Computed values

| Compound | System | Theory | Remark | A$_{iso}$(69Ga) of the atom with the highest spin population, q = 0 [MHz] |
|---|---|---|---|---|
| an N vacancy near the interface of Si3N4 on the polar faces of Al0.25Ga0.75N | 5.8 Å into the Al0.25Ga0.75N from interface 2, the N face, (000-1), of Al0.25Ga0.75N against Si3N4, at a site bonded to 2 Al + 2 Ga | HSE06 hybrid DFT | one site in one model; this method missed its lab check | 1958.8 |